Relaxed structures from a DFT study of Al on C's site next to Sn on C's site in C (Fd-3m)

They can include metastable forms and reference structures, such as a clean host or a free molecule. Learned potentials proposed many of the starting structures, and made any amorphous part.

A periodic cell (AlC254Sn, charge +1), relaxed in HSE06:
256
Lattice="-7.0907 7.0907 7.0907 7.0907 -7.0907 7.0907 7.0907 7.0907 -7.0907" pbc="T T T"
C 7.096 7.047 -7.039
C 6.205 6.18 -6.174
C 7.084 5.311 -5.301
C 5.317 7.087 -5.306
C 6.202 4.427 -4.423
C 4.433 6.206 -4.426
C 7.964 6.214 -4.426
C 3.551 3.546 -3.547
C 7.083 3.547 -3.54
C 5.316 5.318 -3.542
C 3.549 7.096 -3.543
C 6.201 2.659 -2.659
C 4.432 4.431 -2.659
C 7.968 4.438 -2.658
C 2.668 6.214 -2.662
C 6.202 6.205 -2.659
C 4.433 7.979 -2.66
C 2.659 9.748 -2.659
C 9.735 2.668 -2.649
C 3.551 1.771 -1.772
C 7.083 1.778 -1.771
C 5.317 3.542 -1.776
C 8.851 3.554 -1.764
C 3.543 5.315 -1.777
C 7.087 5.319 -1.775
C 5.317 7.091 -1.777
C 3.545 8.864 -1.777
C 10.58 1.773 -1.698
C 2.675 0.88 -0.88
C 6.202 0.895 -0.891
C 0.904 2.631 -0.867
C 4.432 2.659 -0.887
C 7.968 2.66 -0.88
C 2.653 4.426 -0.891
C 6.203 4.422 -0.895
C 9.731 4.444 -0.874
C 4.433 6.198 -0.894
C 2.652 7.979 -0.894
C 0.897 13.278 -0.874
C 13.322 0.818 -0.812
C 9.711 0.887 -0.843
C 11.454 2.687 -0.812
C 3.553 0.003 0.001
C 7.084 0.016 -0.007
C 10.629 -0.006 0.02
C 1.793 1.769 0.022
C 5.316 1.776 0
C 8.839 1.775 0.026
C 12.406 1.771 0.024
C 3.543 3.541 -0.002
C 7.087 3.543 0.001
C 1.766 5.312 -0.005
C 5.32 5.299 -0.019
C 8.857 5.322 0.004
C 3.538 7.084 -0.013
C 1.752 8.867 -0.019
C 1.776 12.403 0.004
C 10.592 3.552 0.052
C 6.234 6.161 0.843
C 4.438 7.984 0.83
C 2.615 9.781 0.843
C 2.657 -0.878 0.886
C 6.205 -0.856 0.863
C 9.748 -0.887 0.895
C 0.892 0.88 0.904
C 4.433 0.892 0.888
C 7.964 0.892 0.896
C 11.518 0.883 0.901
C -0.889 2.657 0.895
C 2.668 2.655 0.896
C 6.202 2.658 0.888
C 9.725 2.66 0.917
C 0.88 4.426 0.882
C 4.433 4.424 0.881
C 7.979 4.422 0.888
C -0.891 6.214 0.896
C 2.656 6.203 0.885
C 0.877 7.979 0.881
C -0.888 9.748 0.888
C 0.876 11.525 0.888
C 7.096 -1.721 1.729
C 5.392 7.017 1.7
C 3.471 8.938 1.7
C 3.538 -1.753 1.767
C 10.644 -1.772 1.776
C 1.773 0.003 1.781
C 5.317 0.012 1.769
C 8.864 0.008 1.776
C 0 1.771 1.779
C 3.549 1.775 1.778
C 7.084 1.774 1.78
C 10.631 1.773 1.784
C -1.775 3.546 1.779
C 1.769 3.541 1.771
C 5.317 3.541 1.773
C 8.855 3.54 1.789
C -0.005 5.315 1.771
C 3.538 5.305 1.767
C 7.107 5.297 1.772
C -1.771 7.096 1.778
C 1.759 7.084 1.767
C -0.005 8.864 1.773
C -1.772 10.63 1.78
C 1.751 10.654 1.772
C 6.231 -2.584 2.591
C 9.766 -2.653 2.653
C 2.62 -2.616 2.66
C 4.427 -0.872 2.656
C 7.982 -0.869 2.653
C -0.889 0.888 2.664
C 2.659 0.892 2.662
C 6.201 0.891 2.661
C 9.75 0.889 2.665
C -2.658 2.657 2.664
C 0.884 2.659 2.661
C 4.433 2.658 2.661
C 7.971 2.657 2.668
C -0.888 4.43 2.661
C 2.652 4.424 2.661
C 6.21 4.42 2.659
C 9.759 4.42 2.665
C 4.438 6.148 2.666
C -2.655 6.206 2.662
C 0.877 6.198 2.661
C -0.889 7.979 2.661
C 2.602 7.984 2.666
C -2.655 9.748 2.661
C 0.874 9.757 2.659
Al 4.678 8.225 2.907
C 3.49 -3.471 3.546
C 8.884 -1.751 3.542
C 1.748 -1.747 3.548
C 5.315 -1.749 3.544
C -0.007 0.007 3.547
C 3.541 0.012 3.546
C 7.09 0.006 3.544
C -1.773 1.773 3.547
C 1.771 1.776 3.545
C 5.318 1.774 3.546
C 8.862 1.772 3.549
C -3.539 3.539 3.547
C -0.004 3.542 3.545
C 3.545 3.541 3.546
C -1.77 5.318 3.545
C 1.752 5.299 3.549
C -3.535 7.087 3.546
C -0.005 7.091 3.546
C -1.772 8.864 3.546
C 7.091 3.539 3.551
C 5.329 5.297 3.558
C 3.471 7.017 3.621
C 1.751 8.876 3.558
C 7.995 -2.64 4.404
C 2.634 -0.856 4.433
C 6.201 -0.878 4.43
C 0.88 0.895 4.43
C 4.433 0.891 4.43
C 7.975 0.888 4.432
C -0.888 2.659 4.43
C 2.659 2.658 4.43
C 6.203 2.657 4.432
C -2.651 4.427 4.43
C 0.876 4.422 4.432
C 4.431 4.42 4.439
C 7.982 4.424 4.433
C -4.403 6.18 4.433
C -0.888 6.205 4.43
C 6.213 6.191 4.441
C -2.655 7.979 4.43
C 0.874 7.977 4.439
C -4.424 9.748 4.43
C 4.363 -2.585 4.46
C 2.615 6.161 4.463
C 4.353 7.899 4.641
C 8.857 -3.557 5.307
C 7.079 -1.778 5.307
C 3.501 -1.721 5.325
C 1.764 0.016 5.313
C 5.316 0.006 5.319
C 8.86 -0.002 5.314
C 0.001 1.778 5.312
C 3.551 1.774 5.312
C 7.086 1.772 5.315
C -1.769 3.547 5.312
C 1.772 3.543 5.315
C 5.322 3.539 5.32
C 8.863 3.542 5.316
C -3.53 5.311 5.313
C -0.003 5.319 5.315
C 3.543 5.297 5.336
C 7.098 5.306 5.327
C -5.267 7.047 5.325
C -1.772 7.098 5.312
C 1.751 7.09 5.336
C 5.317 7.036 5.393
C 5.128 -3.41 5.454
C 6.175 -2.64 6.224
C 0.888 -0.885 6.195
C 4.424 -0.869 6.211
C 7.971 -0.891 6.199
C -0.88 0.886 6.193
C 2.668 0.892 6.193
C 6.203 0.888 6.203
C -2.66 2.666 6.193
C 0.891 2.66 6.197
C 4.439 2.657 6.2
C 7.967 2.659 6.195
C -4.431 4.435 6.195
C -0.886 4.438 6.197
C 2.66 4.422 6.208
C 6.204 4.424 6.211
C -2.654 6.214 6.193
C 0.876 6.206 6.208
C 4.431 6.166 6.247
C 7.079 -3.557 7.086
C 5.313 -1.751 7.112
C 0.017 -0.001 7.07
C 3.548 0.008 7.092
C 7.086 -0.002 7.088
C -1.761 1.785 7.07
C 1.797 1.775 7.067
C 5.32 1.772 7.09
C 3.561 3.54 7.083
C 7.087 3.542 7.092
C -3.547 3.563 7.07
C 0.007 3.554 7.079
C -1.772 5.344 7.067
C 1.776 5.322 7.086
C 5.319 5.294 7.117
C 0.928 0.887 7.939
C -2.66 4.475 7.939
C 4.424 -2.653 7.995
C 2.667 -0.887 7.977
C 4.436 0.889 7.979
C -0.878 2.668 7.964
C 2.688 2.66 7.953
C 0.897 4.444 7.96
C 4.437 4.42 7.987
C 0.074 1.773 8.809
C -1.774 3.62 8.809
C 1.824 3.552 8.82
C 3.548 -1.772 8.872
C 1.792 -0.006 8.858
C 3.556 1.773 8.86
C -0.678 0.808 9.672
C 2.673 0.883 9.747
C 0.96 2.687 9.682
C -2.738 2.868 9.672
C 0.928 -0.924 9.75
C 0.135 3.681 10.448
C 1.797 -1.796 10.638
C 0.074 -0.055 10.636
C 1.796 1.771 10.634
Sn -1.092 2.455 11.318
C 0.96 0.818 11.55
C 0.135 1.584 12.545

A periodic cell (AlC254Sn, net moment 1 μB), relaxed in HSE06:
256
Lattice="-7.0907 7.0907 7.0907 7.0907 -7.0907 7.0907 7.0907 7.0907 -7.0907" pbc="T T T"
C 7.1 7.044 -7.045
C 6.206 6.177 -6.177
C 7.09 5.305 -5.301
C 5.319 7.087 -5.312
C 6.202 4.425 -4.423
C 4.431 6.205 -4.429
C 7.96 6.218 -4.423
C 7.083 3.545 -3.539
C 5.315 5.317 -3.545
C 3.55 7.098 -3.547
C 2.66 2.662 -2.657
C 6.199 2.658 -2.659
C 4.429 4.427 -2.665
C 2.666 6.214 -2.665
C 6.198 6.208 -2.661
C 4.433 7.98 -2.663
C 2.662 9.749 -2.66
C 9.679 2.693 -2.596
C 7.957 4.442 -2.65
C 3.548 1.772 -1.772
C 7.081 1.777 -1.771
C 5.314 3.542 -1.778
C 3.544 5.308 -1.787
C 7.079 5.323 -1.772
C 5.315 7.088 -1.781
C 3.546 8.862 -1.777
C 1.777 10.63 -1.77
C 10.58 1.773 -1.727
C 8.812 3.555 -1.729
C 2.675 0.88 -0.877
C 6.201 0.896 -0.893
C 9.717 0.891 -0.855
C 0.916 2.656 -0.856
C 4.43 2.66 -0.888
C 7.948 2.664 -0.863
C 2.655 4.428 -0.892
C 6.196 4.424 -0.892
C 4.427 6.181 -0.912
C 2.655 7.971 -0.9
C 0.899 13.271 -0.873
C 13.325 0.836 -0.803
C 3.554 0 0.003
C 7.089 0.02 -0.011
C 10.627 -0.001 0.015
C 1.8 1.775 0.028
C 5.315 1.777 -0.002
C 8.843 1.778 0.019
C 3.544 3.543 -0.001
C 7.075 3.543 0.009
C 1.765 5.311 -0.007
C 5.315 5.299 -0.019
C 3.541 7.049 -0.045
C 1.755 8.861 -0.017
C 0.002 10.63 0.005
C 1.783 12.393 0.011
C 4.41 7.912 0.825
C 2.664 -0.888 0.892
C 9.75 -0.882 0.893
C 6.213 -0.85 0.864
C 0.895 0.88 0.903
C 4.434 0.894 0.886
C 7.971 0.898 0.893
C 11.523 0.886 0.89
C -0.885 2.662 0.889
C 2.672 2.658 0.9
C 6.196 2.661 0.891
C 9.748 2.662 0.89
C 0.88 4.428 0.884
C 4.429 4.426 0.881
C 7.974 4.425 0.886
C -0.893 6.214 0.895
C 2.647 6.186 0.876
C 6.203 6.174 0.856
C 0.872 7.971 0.883
C -0.888 9.749 0.891
C 2.645 9.724 0.873
C 0.891 11.511 0.897
C 3.417 8.678 1.645
C 7.133 -1.693 1.741
C 5.324 7.045 1.723
C 3.552 -1.767 1.78
C 10.637 -1.772 1.776
C 1.775 0 1.782
C 5.319 0.018 1.767
C 8.874 0.022 1.775
C 0 1.772 1.776
C 3.551 1.777 1.779
C 7.086 1.779 1.777
C 10.64 1.778 1.774
C 1.771 3.543 1.772
C 5.313 3.542 1.772
C 8.865 3.543 1.774
C -0.015 5.308 1.772
C 3.539 5.309 1.767
C 7.093 5.299 1.762
C 1.727 7.049 1.769
C -1.775 7.098 1.778
C -0.005 8.862 1.774
C -1.775 10.631 1.78
C 1.775 10.628 1.787
C 6.269 -2.538 2.587
C 8.017 6.161 2.641
C 2.596 7.912 2.638
C 9.752 -2.652 2.66
C 2.624 -2.623 2.687
C 4.427 -0.86 2.656
C 8.001 -0.847 2.651
C -0.891 0.89 2.661
C 2.658 0.894 2.662
C 6.203 0.898 2.659
C 9.758 0.898 2.658
C -2.656 2.659 2.658
C 0.884 2.66 2.658
C 4.433 2.66 2.661
C 7.978 2.66 2.66
C -0.893 4.427 2.657
C 2.653 4.426 2.657
C 6.205 4.422 2.655
C -2.657 6.205 2.659
C 0.86 6.181 2.655
C 4.427 6.192 2.655
C -0.891 7.98 2.661
C -2.661 9.75 2.662
C 0.879 9.748 2.664
C 7.111 -3.422 3.506
C 5.307 -1.723 3.536
C 8.88 -1.746 3.542
C -0.01 0.009 3.545
C 3.538 0.018 3.547
C 7.094 0.018 3.543
C -1.774 1.774 3.543
C 1.77 1.777 3.543
C 5.318 1.779 3.546
C 8.866 1.777 3.545
C -3.539 3.54 3.544
C -0.006 3.542 3.542
C 3.544 3.542 3.541
C 7.092 3.541 3.546
C -1.773 5.317 3.544
C 1.753 5.299 3.543
C 5.31 5.3 3.538
C 8.887 5.293 3.544
C 7.155 7.012 3.495
C -3.54 7.087 3.547
C -0.009 7.088 3.543
C -1.776 8.865 3.545
C 1.754 8.864 3.548
C 1.739 -1.738 3.55
C 3.495 7.045 3.553
C 3.382 -3.378 3.727
C 6.077 -4.045 4.305
C 7.996 -2.617 4.425
C 6.202 -0.863 4.43
C 2.636 -0.85 4.441
C 0.879 0.896 4.429
C 4.431 0.898 4.431
C 7.977 0.894 4.429
C -0.887 2.658 4.427
C 2.663 2.661 4.424
C 6.203 2.659 4.431
C -2.651 4.425 4.43
C 0.879 4.424 4.425
C 4.427 4.422 4.433
C 7.985 4.42 4.432
C -4.405 6.177 4.434
C -0.889 6.208 4.426
C 2.627 6.174 4.431
C 6.202 6.156 4.43
C -2.658 7.981 4.428
C 0.876 7.976 4.433
C 4.359 -2.538 4.498
C 4.273 7.895 4.518
C 8.861 -3.543 5.312
C 5.278 -3.422 5.339
C 7.091 -1.749 5.319
C 1.761 0.02 5.318
C 5.314 0.018 5.322
C 8.862 0.005 5.311
C 0.001 1.777 5.309
C 3.548 1.779 5.314
C 7.087 1.777 5.315
C -1.767 3.545 5.311
C 1.78 3.543 5.303
C 5.318 3.541 5.32
C -3.529 5.305 5.318
C 0 5.323 5.307
C 3.534 5.299 5.321
C 7.099 5.299 5.327
C -5.273 7.044 5.328
C -1.774 7.1 5.308
C 1.76 7.089 5.321
C 3.513 -1.693 5.361
C 5.267 7.012 5.383
C 7.272 -5.465 5.5
C 4.43 -4.418 6.202
C 2.643 -2.64 6.222
C 6.197 -2.617 6.224
C 0.882 -0.881 6.201
C 7.975 -0.877 6.203
C 4.423 -0.847 6.229
C -0.886 0.886 6.195
C 2.665 0.898 6.199
C 6.201 0.894 6.205
C -2.655 2.657 6.198
C 0.909 2.664 6.176
C 4.431 2.66 6.206
C 7.97 2.655 6.198
C -4.422 4.421 6.21
C -0.878 4.442 6.185
C 2.658 4.425 6.203
C 6.204 4.42 6.213
C -2.651 6.218 6.189
C 0.882 6.209 6.201
C 4.413 6.161 6.245
C 0.043 3.555 7.04
C 5.324 -5.315 7.098
C 3.541 -3.536 7.097
C 7.084 -3.543 7.089
C 1.765 -1.765 7.1
C 5.314 -1.746 7.108
C 0.002 -0.002 7.079
C 3.547 0.022 7.103
C 7.083 0.005 7.09
C -1.77 1.773 7.073
C 1.791 1.778 7.072
C 5.317 1.777 7.094
C -3.532 3.537 7.094
C 3.546 3.543 7.094
C 1.781 5.325 7.084
C 5.316 5.293 7.115
C -1.768 5.353 7.058
C 0.917 0.891 7.945
C -0.824 2.693 7.907
C -2.632 4.468 7.943
C 4.432 -2.652 7.981
C 2.664 -0.882 7.979
C 4.43 0.898 7.986
C 2.662 2.662 7.976
C 4.43 4.421 7.989
C 0.903 4.451 7.962
C -1.592 3.713 8.7
C 0.045 1.773 8.808
C 5.315 -3.545 8.864
C 3.548 -1.772 8.865
C 1.787 -0.001 8.855
C 3.546 1.778 8.868
C 1.778 3.555 8.86
C -0.801 0.804 9.592
C 2.67 -2.67 9.749
C 0.883 2.673 9.749
C 2.662 0.886 9.751
Sn -2.462 2.505 9.948
C 1.779 1.776 10.643
C 3.545 3.545 10.634
Al -1.074 1.291 11.336
C 0.969 0.836 11.553

A periodic cell (AlC254Sn, charge -1), relaxed in HSE06:
256
Lattice="-7.0907 7.0907 7.0907 7.0907 -7.0907 7.0907 7.0907 7.0907 -7.0907" pbc="T T T"
C 7.088 5.299 -5.294
C 5.32 7.084 -5.31
C 6.201 4.422 -4.419
C 4.431 6.204 -4.428
C 7.956 6.221 -4.421
C 6.199 7.981 -4.43
C 7.083 3.544 -3.536
C 5.314 5.316 -3.543
C 3.549 7.097 -3.546
C 7.077 7.102 -3.545
C 2.656 2.659 -2.656
C 6.199 2.659 -2.658
C 4.426 4.426 -2.664
C 6.196 6.208 -2.659
C 4.433 7.979 -2.662
C 2.664 9.747 -2.66
C 9.681 2.696 -2.598
C 7.955 4.444 -2.648
C 3.547 1.771 -1.771
C 7.082 1.779 -1.772
C 5.313 3.542 -1.776
C 3.541 5.307 -1.786
C 7.078 5.324 -1.77
C 5.314 7.088 -1.779
C 3.547 8.862 -1.776
C 1.779 10.628 -1.77
C 10.591 1.773 -1.731
C 8.812 3.555 -1.728
C 2.678 0.876 -0.876
C 6.202 0.899 -0.896
C 9.723 0.893 -0.859
C 0.91 2.637 -0.862
C 4.429 2.66 -0.888
C 7.949 2.666 -0.863
C 2.65 4.424 -0.894
C 6.196 4.426 -0.89
C 4.426 6.181 -0.91
C 2.656 7.971 -0.898
C 2.672 11.508 -0.88
C 0.904 13.26 -0.868
C 13.349 0.812 -0.791
C 3.556 0.001 0.002
C 7.091 0.026 -0.016
C 10.631 -0.001 0.013
C 1.802 1.777 0.03
C 5.315 1.779 -0.003
C 8.847 1.779 0.016
C 3.542 3.542 -0.001
C 7.075 3.544 0.01
C 1.764 5.309 -0.008
C 5.315 5.302 -0.015
C 3.543 7.051 -0.04
C 1.757 8.861 -0.015
C 0.002 10.628 0.007
C 1.784 12.389 0.013
C 0.009 14.116 0.061
C 4.413 7.916 0.833
C 2.664 -0.887 0.892
C 9.753 -0.881 0.891
C 6.214 -0.841 0.856
C 0.896 0.876 0.906
C 4.435 0.896 0.886
C 7.973 0.901 0.89
C 11.528 0.885 0.887
C -0.884 2.659 0.884
C 2.675 2.656 0.903
C 6.196 2.662 0.891
C 9.75 2.663 0.888
C 0.878 4.424 0.878
C 4.429 4.427 0.882
C 7.974 4.427 0.888
C 2.648 6.186 0.876
C 6.203 6.178 0.863
C 0.874 7.971 0.884
C -0.888 9.747 0.892
C 2.648 9.726 0.876
C 0.891 11.508 0.9
C -0.883 13.255 0.924
C 7.132 -1.681 1.727
C 5.329 7.052 1.738
C 3.424 8.684 1.652
C 3.55 -1.761 1.778
C 10.636 -1.773 1.777
C 1.774 0.001 1.784
C 5.32 0.022 1.764
C 8.876 0.023 1.773
C 0.001 1.771 1.775
C 3.553 1.778 1.781
C 7.087 1.78 1.776
C 10.643 1.777 1.772
C 1.771 3.542 1.77
C 5.314 3.543 1.773
C 8.867 3.543 1.773
C -0.014 5.307 1.769
C 3.541 5.31 1.769
C 7.095 5.301 1.766
C -1.774 7.097 1.777
C 1.732 7.051 1.771
C -0.004 8.862 1.775
C -1.776 10.629 1.782
C 1.774 10.629 1.788
C 6.271 -2.523 2.566
C 8 -0.845 2.647
C 8.015 6.161 2.648
C 2.605 7.916 2.641
C 9.75 -2.653 2.66
C 2.615 -2.613 2.687
C 4.425 -0.854 2.653
C 2.658 0.896 2.663
C 6.204 0.899 2.658
C 9.76 0.898 2.656
C -2.655 2.658 2.656
C 0.884 2.66 2.657
C 4.435 2.661 2.663
C 7.979 2.66 2.659
C -0.892 4.426 2.654
C 2.654 4.427 2.657
C 6.205 4.423 2.657
C -2.656 6.204 2.659
C 0.862 6.181 2.654
C 4.431 6.194 2.659
C -0.89 7.979 2.661
C -2.663 9.749 2.664
C 0.88 9.748 2.665
C 7.09 -3.411 3.491
C 5.302 -1.716 3.53
C 8.874 -1.749 3.541
C 3.536 0.022 3.548
C 7.094 0.018 3.541
C -1.774 1.774 3.543
C 1.769 1.779 3.543
C 5.319 1.78 3.547
C 8.867 1.777 3.544
C -3.536 3.538 3.543
C -0.004 3.542 3.541
C 3.545 3.543 3.542
C 7.093 3.541 3.547
C -1.771 5.316 3.542
C 1.757 5.302 3.543
C 5.314 5.301 3.542
C 8.889 5.29 3.545
C 7.15 7.012 3.505
C -3.539 7.084 3.548
C -0.007 7.088 3.542
C -1.776 8.865 3.545
C 1.757 8.865 3.549
C 1.732 -1.73 3.551
C 3.51 7.052 3.557
C 3.361 -3.36 3.724
C 6.004 -3.988 4.232
C 7.984 -2.623 4.419
C 6.199 -0.862 4.427
C 9.754 -0.878 4.425
C 2.628 -0.841 4.442
C 0.876 0.899 4.43
C 4.43 0.899 4.432
C 7.977 0.894 4.429
C -0.886 2.659 4.427
C 2.663 2.662 4.424
C 6.204 2.659 4.433
C -2.647 4.422 4.429
C 0.882 4.426 4.424
C 4.429 4.423 4.433
C 7.986 4.418 4.433
C -4.395 6.165 4.436
C -0.887 6.208 4.425
C 2.635 6.178 4.431
C 6.205 6.159 4.433
C -2.658 7.981 4.427
C 0.878 7.978 4.432
C 4.338 -2.523 4.499
C 4.304 7.894 4.523
C 8.85 -3.55 5.309
C 5.263 -3.411 5.318
C 7.086 -1.752 5.314
C 1.756 0.026 5.319
C 5.313 0.018 5.322
C 8.861 0.003 5.312
C 0 1.779 5.31
C 3.548 1.78 5.315
C 7.088 1.776 5.316
C -1.764 3.544 5.311
C 1.782 3.544 5.303
C 5.318 3.541 5.321
C -3.522 5.299 5.316
C 0.002 5.324 5.306
C 3.538 5.301 5.323
C 7.101 5.296 5.329
C -5.258 7.026 5.328
C -1.773 7.102 5.305
C 1.765 7.091 5.32
C 3.499 -1.681 5.361
C 5.277 7.012 5.378
C 7.313 -5.543 5.541
C 4.434 -4.417 6.197
C 2.64 -2.637 6.222
C 6.191 -2.623 6.213
C 0.88 -0.879 6.204
C 7.972 -0.879 6.2
C 4.419 -0.845 6.228
C -0.886 0.887 6.197
C 2.662 0.901 6.201
C 6.201 0.894 6.205
C -2.653 2.657 6.199
C 0.909 2.666 6.177
C 4.431 2.66 6.207
C 7.971 2.654 6.199
C -0.876 4.444 6.183
C 2.66 4.427 6.202
C 6.205 4.418 6.214
C -2.649 6.221 6.184
C 0.885 6.212 6.198
C 4.42 6.161 6.243
C 0.044 3.555 7.04
C 5.334 -5.321 7.093
C 7.081 -3.55 7.078
C 3.543 -3.537 7.094
C 1.764 -1.764 7.102
C 5.313 -1.749 7.102
C 0.001 0.001 7.083
C 3.545 0.023 7.104
C 7.083 0.003 7.089
C -1.77 1.775 7.076
C 1.788 1.779 7.075
C 5.316 1.777 7.095
C -3.53 3.538 7.093
C 3.545 3.543 7.095
C 1.783 5.326 7.082
C 5.317 5.29 7.117
C -1.768 5.361 7.051
C -0.826 2.696 7.909
C -2.632 4.478 7.933
C 4.432 -2.653 7.978
C 2.663 -0.881 7.981
C 6.197 -0.878 7.982
C 0.913 0.893 7.951
C 4.428 0.898 7.988
C 2.66 2.663 7.978
C 4.43 4.419 7.99
C 0.904 4.454 7.959
C -1.594 3.731 8.68
C 0.04 1.773 8.819
C 5.317 -3.547 8.86
C 3.549 -1.773 8.864
C 1.785 -0.001 8.859
C 3.544 1.777 8.871
C 1.775 3.554 8.862
C -0.796 0.803 9.623
C 2.671 -2.672 9.749
C 2.659 0.885 9.756
C 0.878 2.674 9.753
Sn -2.462 2.538 9.947
C 3.542 3.544 10.636
C 1.774 1.77 10.652
Al -1.03 1.384 11.379
C 0.981 0.812 11.577
